Computed values

C at the Σ5 (210)/[001] symmetric tilt GB in body-centred cubic Mo, preferred segregation site, areal solute density 1/0.89 nm⁻² by r²SCAN -> closest C-Mo separation at the solute atom 2.21 Å, q$_{Bader}$ of the C solute -1.53 e, V$_{Voronoi}$ of the C solute 9.8 Å³
monoclinic hafnium dioxide, As$_{O}$, O site with 3 Hf ligands, mean bond length 2.08 Å, net spin moment 0 μB when the charge is +5 and 1 μB when it is +4, metastable geometry at charge +4 by DD-r2SCAN + one-dimensional multiphonon theory with HSE06 coupling (remark: it has rearranged away from the named sites; one charge is never the lowest (negative U); the host also self-traps holes; the repulsion is overstated; such values missed their lab check badly, and real capture can be far faster) -> direct MPE hole capture cross section at room temperature (initial charge +4) 1.4e-24 cm²
tellurium-doped Hf$_{0.5}$Zr$_{0.5}$O$_2$, monoclinic P21/c polymorph, 6.25% cation-site doping, zero external stress, random alloy modelled by one Hf$_{15}$Zr$_{15}$Te$_2$O$_{64}$ SQS by HSE06 -> mean strain-clamped static permittivity, electronic plus ionic 18.9, lowest principal low-frequency permittivity at constant strain, electronic plus ionic 16.3, intermediate principal component of the static permittivity tensor (clamped) 19.8, greatest principal value of the static relative permittivity tensor at zero strain change 20.6
gas-phase reaction Si(CH3)2(N(CH3)2)2 + B(OH)(OSiH3)2 → Si(CH3)2(N(CH3)2)(OB(OSiH3)2) + HN(CH3)2, second reactant: a molecular model of boron's hydroxyl; surface modeled: silica by ωB97X-D3(BJ) -> Δ$_r$S(298 K, 1 bar) -5.8 J/(mol K), ZPE correction to ΔH$_{rxn}$ 2.0 kJ/mol
Si$_3$N$_4$/GaN system (polar GaN orientations), Si atom (bonded to 4 N at 1.69 to 1.74 Å; 5.0 Å into the amorphous Si3N4 from the interface at the N face (000-1) of GaN) in a stack by PBEsol ΔSCF on HSE06 geometries (remark: atoms' shifts narrowly missed their lab check; one small model of the interface; the frozen core made Si's shifts 12% too large in test molecules) -> ΔBE(Si 2p) vs. the amorphous Si$_3$N$_4$ interior mean -0.43 eV, initial-state contribution to the Si 2p core-level shift relative to the mean line inside the amorphous Si$_3$N$_4$ -0.52 eV, ΔBE(Si 2p) from final-state screening (vs. a-Si$_3$N$_4$ interior average) 0.09 eV
Si3N4 on Si(001), N atom (bonded to 4 Si at 1.83 to 1.95 Å; 5.4 Å from the defect's centre; 0.6 Å into the amorphous Si3N4 from the interface) at a Si vacancy with added 2 H (charge +1; spin moment 1 μB; 3.8 Å into the Si from the interface) in a stack by r2SCAN ΔSCF on HSE06 geometries (remark: atoms' shifts narrowly missed their lab check; one small model of the interface; the mean of any spin-split line) -> N 1s core-level shift (CLS) referenced to the same atom in the defect-free cell 1.72 eV
an extra Ru atom in borophosphosilicate glass with three B and two P to 14 Si, charge +3, Fermi level at mid-gap, mean over cells' lowest sites by PBEsol on r2SCAN geometries (remark: not checked against measurements; the glass is a bond-switching model) -> solution energy referenced to bulk Ru 9.45 eV, solution energy (atomic Ru reference) 1.69 eV
pre-reaction adduct of MoOCl$_4$ with Si(OH)(CH$_3$)(OSiH$_3$)$_2$ on the gas-phase route to MoO(OSi(CH$_3$)(OSiH$_3$)$_2$)Cl$_3$ + HCl, singlet; second reactant: a molecular model of a silanol beside a methyl; surface modeled: a low-k organosilicate by PW6B95-D3(BJ)//ωB97X-D3(BJ) (remark: not checked against measurements) -> H$_{rel}$ (298 K, separated reactants as zero) -71.8 kJ/mol
low-density a-InGaZnO$_4$ (ρ = 4.75 g/cm³), In atom (bonded to 5 O; 2.72 Å from the defect) at interstitial H (charge +1; as a hydroxyl; nearest metals In at 2.7 Å, In at 2.8 Å, Zn at 2.9 Å, In at 3.2 Å and In at 3.6 Å) by HSE06 on r2SCAN geometries (remark: such values missed their lab check, which had only other elements; a learned potential made the glass; includes a lasting rearrangement of the glass; the sign means little, as η is near 1) -> QCC C_Q for In-115 227 MHz
one F atom replacing one O atom in amorphous Ga-Zn oxide (Ga:Zn atomic ratio 5:1), Ga–O bond distances of 1.85, 1.85 and 1.89 Å at this oxygen site before the defect is introduced by HSE06 (remark: a learned potential made the glass; not checked against measurements; one site in one model; a lower form of another sort isn't counted) -> ΔE$_{rxn}$ of O vacancy filling (½F$_2$ reference, charge 0 → +1, E$_F$ = E$_C$, negative when favored) -2.90 eV, ΔE$_{rxn}$ of O vacancy filling (½F$_2$ reference, charge +2 → +1, E$_F$ = E$_C$, negative when favored) -3.24 eV
Al(CH$_3$)$_2$Br on Al-terminated Al$_3$Ti(110) by optB88-vdW//rev-vdW-DF2 (remark: the same calculation in rev-vdW-DF2 missed its lab check; an adsorbate has partly split; some starts fell apart, so it may be short-lived) -> E$_{ad}$ (negative = bound) -1.15 eV, formation energy ΔE$_f$ with respect to solid aluminum and gaseous HBr, CH$_4$ and H$_2$ -1.21 eV
H$_2$O + SiCl(SiH$_3$)$_3$ → HCl + Si(OH)(SiH$_3$)$_3$ (in water), solutes in molecular (undissociated) form, 1 M in pure water, implicit solvation only by r2SCAN-D4/SMD//B3LYP-D4 (remark: checked against only a few measurements) -> Gibbs free energy change for the reaction at 25 °C 20.6 kJ/mol